Simulation summary

compound; case; method; separation between the lithium atom and each of its 4 nearest arsenic atoms [Å]; force constant k of the Li–As stretch (4 nearest As atoms) [eV/Å²]; separation between the lithium atom and each of its 6 nearest gallium atoms [Å]; force constant k of the Li–Ga stretch (6 nearest Ga atoms) [eV/Å²]
GaAs; lithium interstitial defect, charge state +1; PBEsol; 2.51; 2.0; 2.89; 0.9